Calculated properties

Q: What does r2SCAN+rVV10 give for C12H20Cl8N2Ni3O2 (space group P-1)?
A: The closest Ni–Cl contact distance is 2.37 angstrom.